DFT results

According to rev-vdW-DF2//r2SCAN+rVV10, AlMe3 adsorbed on Si(111), with one Cl on each top Si atom (coverage 0.87 per nm², intact) (remark: not checked against measurements; at best metastable, as a reacted form is lower in r2SCAN+rVV10) has an adsorption energy (against half a free Al2Me6 molecule) of 0.10 eV. At the rev-vdW-DF2//r2SCAN+rVV10 level, the reaction GaH(g) → GaH* (adsorption of a growth species) on clean GaN(101̄0) surface (1.32 nm² cell) (remark: not checked against measurements) shows an adsorption energy (negative if bound) of -2.27 eV. According to r2SCAN+rVV10, AlCl₃ adsorbate on a dried a-SiO₂ slab with strained, exposed Si and 1.4 free OH groups/nm² (coverage 0.69 per nm², intact) (remark: this method missed its lab check; one small patch, and a learned potential made the glass; the surface is metastable, as it has a lower form; at best metastable, as a reacted form is lower in r2SCAN+rVV10) has an adsorption energy (against half a free Al2Cl6 molecule) of -0.88 eV. According to RPBE-D3(0) on r2SCAN+rVV10 geometries, one N2 molecule on free-standing graphene with a six-atom hole (one ring) whose 6 rim atoms are replaced by N (remark: r2SCAN+rVV10 missed its lab check on the few such cases measured) has an adsorption energy (in its physisorption well on the way in, negative if bound) of -0.161 eV and an adsorption energy (in its physisorption well on the way out, negative if bound) of -0.069 eV. At the HSE06-D3//r2SCAN+rVV10 level, AlMe3 adsorbed on bare amorphous Al2O3 (coverage 0.90 per nm², intact) (remark: not checked against measurements; one small patch, and a learned potential made the glass; at best metastable, as a reacted form is lower in r2SCAN+rVV10) shows an adsorption energy (against half a free Al2Me6 molecule) of -2.16 eV. At the RPBE-D3(0) on r2SCAN+rVV10 geometries level, one Cl₂ molecule on free-standing nanoporous monolayer h-BN (one six-atom ring removed, 6 rim atoms each terminated by one H) (remark: r2SCAN+rVV10 missed its lab check on the few such cases measured; the molecule can also react with the sheet) shows an adsorption energy (in its physisorption well, negative if bound) of -0.270 eV. At the HSE06-D3(BJ)//r2SCAN+rVV10 level, the reaction GaCl(g) → GaCl* (adsorption of a growth species) on bare (111)B face of GaAs reconstructed with 2×2 periodicity (1.66 nm² cell) (remark: not checked against measurements; a bond of the slab itself opens) shows an adsorption energy (negative if bound) of -1.31 eV. According to rev-vdW-DF2//r2SCAN+rVV10, AlCl₃ at the β-Si₃N₄(0001) surface with F and NH densities of 6.0 and 6.0 per nm² (coverage 0.67 per nm², intact) (remark: not checked against measurements) has an adsorption energy (against half a free Al2Cl6 molecule) of -0.26 eV. At the ωB97M-V//r2SCAN+rVV10 level, AlMe2Cl adsorbed on aminated monoclinic HfO2(001), with 3.8 bridging NH2 and 3.8 bridging OH per nm² (coverage 0.95 per nm², intact) (remark: not checked against measurements; the surface is metastable, as it has a lower form) shows an adsorption energy (against half a free [AlMe2Cl]2 molecule) of -1.49 eV. At the RPBE//r2SCAN+rVV10 level, the reaction GaCl(g) → GaCl* (adsorption of a growth species) on clean AlN(0001̄) surface with aluminum adatoms in a (2×2) arrangement (1.00 nm² cell) (remark: not checked against measurements; a bond of the slab itself opens) shows an adsorption energy (negative if bound) of -0.68 eV.